Computed values

hydroxylated wurtzite ZnO(10-10), with 3.0 terminal OH, 3.0 bridging OH and 3.0 H2O per nm², C atom (in C5HF6O2; bonded to 3 F and C; one of 2 alike) of reacted hexafluoroacetylacetone (enol) (split into C5HF6O2 (on Zn) and H (on O)), coverage 0.75 per nm²; r²SCAN+rVV10 (remark: other products may be lower); shortest C-F bond distance 1.34 angstrom; longest C–F bond 1.35 angstrom; bond distance R(C–C) 1.54 angstrom; height along the surface normal, measured from the adsorbate-free slab's topmost heavy atom 2.3 angstrom
hydroxylated (111) surface of bixbyite-type Y₂O₃ with a bridging OH coverage of 3.1 nm⁻², C atom (in C5HF6O2; bonded to 3 F and C; one of 2 alike) of reacted hexafluoroacetylacetone (enol) (split into C5HF6O2 (on Y) and H (on O)), coverage 0.52 per nm²; r²SCAN+rVV10 (remark: other products may be lower); shortest C-F bond distance 1.34 angstrom; longest C–F bond 1.35 angstrom; bond distance R(C–C) 1.54 angstrom; height along the surface normal, measured from the adsorbate-free slab's topmost heavy atom 2.5 angstrom
bare In0.5Ga0.5As(110), C atom (bonded to 3 F and C; one of 2 alike) of intact adsorbed hexafluoroacetylacetone (enol), coverage 0.69 per nm²; r²SCAN+rVV10 (remark: the alloy is an ordered stand-in); shortest C-F bond distance 1.34 angstrom; longest C–F bond 1.37 angstrom; bond distance R(C–C) 1.52 angstrom; height along the surface normal, measured from the adsorbate-free slab's topmost heavy atom 2.3 angstrom
Si₀.₅Ge₀.₅(100) with Si–OH and Ge–H on every dimer, alternating sides along the dimer row, C atom (in C5H2F6O2; bonded to 3 F and C; one of 2 alike) of reacted hexafluoroacetylacetone (enol) (inserted into a surface Ge-Si bond), coverage 0.82 per nm²; r²SCAN+rVV10 (remark: one random arrangement of the alloy; other products may be lower); shortest C-F bond distance 1.34 angstrom; longest C–F bond 1.35 angstrom; bond distance R(C–C) 1.51 angstrom; height along the surface normal, measured from the adsorbate-free slab's topmost heavy atom 2.5 angstrom